Compound  Space group  System  Method  Result
C2H2ClN3  Pca2_1  -  r2SCAN+rVV10  mean Bader basin volume (C) 7.3 Å³; mean Bader basin volume (H) 3.9 Å³; mean Bader basin volume (N) 14.3 Å³; mean Bader basin volume (Cl) 28.0 Å³
GaIn3Pt  C2/m  -  r2SCAN  colour CIELAB (L*) 88; colour CIELAB (a*) 0.00; colour CIELAB (b*) 0.00; colour CIELAB (C*) 1
MnMo2V6  C2/m  -  r2SCAN  formation energy -0.1 eV per atom
AlGa8Pt6  R-3  -  r2SCAN  electrons per atom (filled shells, Pt 5d) 9.0; band centre from the Fermi level (filled shells, Pt 5d) -4.21 eV; electrons per atom (filled shells, Ga 4s) 1.1; band centre from the Fermi level (filled shells, Ga 4s) -7.46 eV; electrons per atom (filled shells, Ga 4p) 2.1; band centre from the Fermi level (filled shells, Ga 4p) -4.48 eV
Ag2F6K2Pb  C2/m  -  HSE06  theoretical band gap 4.2 eV
YAuSb  P3m1  -  r2SCAN+rVV10  mean Bader charge (Y) 1.77 e; mean Bader charge (Au) -1.23 e; mean Bader charge (Sb) -0.53 e
P3V  Imm2  -  r2SCAN  resistivity times mean free path along worst axis 239 ×10⁻¹⁶ Ω m²
InRbSe4Y2  P-6m2  -  HSE06  theoretical least direct gap 2.86 eV; theoretical band gap with spin-orbit coupling 1.91 eV
Ag3O8P2  P2_1/c  -  r2SCAN  elastic constant (C46) -2.0 GPa
Br6KPuRb2  P2_1/c  -  r2SCAN+U  volume 39 Å³ per atom
F8Pu2Ti  C2/m  -  r2SCAN+U  hole mass (along a) 9.7 m_e; hole mass (along b) 50 m_e
Cs2I6TlV  C2/m  -  r2SCAN+U+rVV10  sizes of spin moments (with spin-orbit coupling, V) 2.03 μB
ZrIr2Cu  P4/mmm  -  r2SCAN  volume 15 Å³ per atom
Al7Y6  R-3m  -  r2SCAN  resistivity times mean free path along worst axis 31.6 ×10⁻¹⁶ Ω m²; spin polarisation of current -16 %
PdPtGa2  P21  -  r2SCAN  nearest neighbours (Pt–Ga) 2.55 Å; nearest neighbours (Pd–Ga) 2.56 Å
Cl6Hg2KTl  C2/c  -  r2SCAN+rVV10  band centre from the valence band top (filled shells, Hg 5d) -5.57 eV; electrons per atom (filled shells, Cl 3p) 5.6; band centre from the valence band top (filled shells, Cl 3p) -1.76 eV
Ca4Ce3N8Np  R-3m  -  r2SCAN shifted to the HSE06 gap  theoretical onset above band gap 0.07 eV; onset of direct absorption at 10 per μm 1.98 eV; direct absorption at 589 nm 14 per μm; efficiency of an ideal solar cell 0.5 μm thick by direct absorption 25.6 %
F2MgMn2O8P2  P1  -  r2SCAN+U  electrons per atom (filled shells, Mn 3d) 4.8; band centre from the valence band top (filled shells, Mn 3d) -3.65 eV; electrons per atom (filled shells, P 3p) 1.0; band centre from the valence band top (filled shells, P 3p) -5.82 eV; electrons per atom (filled shells, O 2p) 5.1; band centre from the valence band top (filled shells, O 2p) -3.60 eV
AgBr4CsCu2  I222  -  r2SCAN+rVV10  electron density of states mass 0.49 m_e; effective density of conduction states at 300 K 8.5e+18 per cm³; distance to the next conduction band 1.28 eV; hole mass 2.0 m_e; hole density of states mass 2.0 m_e; effective density of valence states at 300 K 6.9e+19 per cm³
CaNpO2Br  P21/m  -  r2SCAN  electron density of states mass 0.50 m_e; effective density of conduction states at 300 K 8.8e+18 per cm³; distance to the next conduction band of its spin 0.70 eV; hole mass 48 m_e; hole density of states mass 17 m_e; effective density of valence states at 300 K 1.8e+21 per cm³
MoRu5Zr6  Cmmm  -  r2SCAN  elastic constant (C44) 63.7 GPa; elastic constant (C55) 64.5 GPa; elastic constant (C66) 128 GPa
Ca2InPt2Sn3  Cm  -  r2SCAN  mean interband ε2 from 800 to 2500 nm 26
AlNiPdZr  P6_3mc  -  r2SCAN  interband ε2 (0.5 eV) 26; interband ε2 (0.75 eV) 33; interband ε2 (1 eV) 22; interband ε2 (1.25 eV) 15; interband ε2 (1.5 eV) 14; interband ε2 (2 eV) 13
CuLaPt  P-6m2  -  r2SCAN  field gradient Vzz (La) -3.86 ×10²¹ V/m²; field gradient's asymmetry (La) 0.00; quadrupole coupling size (La) 19.2 MHz; highest NQR line (La) 4.12 MHz; field gradient Vzz (Cu) 7.18 ×10²¹ V/m²; field gradient's asymmetry (Cu) 0.00
As2Na2OTi2  I4/mmm  -  r2SCAN  distance to the next valence band of its spin 0.00 eV
B2F8Mn  C2/m  -  r2SCAN+U+rVV10  site moments (Mn) 4.29 μB
AgCuF3  P21/c  -  r2SCAN  hole mass (along [10−1]) 4.5 m_e; hole mass (along [101]) 10 m_e; hole mass (along b) 23 m_e
Al2Sc5Te2  Cmce  -  r2SCAN  volume 23 Å³ per atom
OSb2Y2  C2/m  Sb-121 Mossbauer data  r2SCAN+rVV10  mean isomer shift against InSb -0.04 mm/s
SrBiO2Cl  Cmcm  -  r2SCAN  elastic constant (C44) 15.6 GPa; elastic constant (C55) 23.3 GPa; elastic constant (C66) 4.3 GPa
La2NiMnO6  C2/m  -  r2SCAN+U  electron effective mass 1.20 electron masses
AgRh4Te8  F-43m  -  r2SCAN+rVV10  absorption of a small sphere in water (400 to 700 nm) 17 μm²/μm³; absorption of a small sphere in water (700 to 1350 nm) 7.8 μm²/μm³